DFT results

| crystal | space group | method | calculated smallest direct gap [eV] |
|---|---|---|---|
| W2Mo2Se7Te | P3m1, no. 156 | HSE06@PBE | 1.860 |